Calculations on Ag2PtF6 (P42/mnm, tetragonal) with DFT-r2SCAN yield a mean Ag Bader volume of 20.1 Å³, a mean Pt Bader volume of 12.7 Å³ and a mean F Bader volume of 14.5 Å³.

With DFT-r2SCAN, we obtain for Ca2Au2Al3 (C2/m) a mean Ca Bader volume of 14.3 Å³, a mean Au Bader volume of 35.3 Å³ and a mean Al Bader volume of 15.7 Å³.

With DFT-r2SCAN, we obtain for SrSiF (R-3m, rhombohedral) a mean Sr Bader volume of 18.0 Å³, a mean Si Bader volume of 26.4 Å³ and a mean F Bader volume of 15.8 Å³.

Calculations on Nb6CrRu (I4/mmm, tetragonal) with DFT-r2SCAN yield a mean Nb Bader volume of 16.4 Å³, a mean Cr Bader volume of 14.1 Å³ and a mean Ru Bader volume of 20.2 Å³.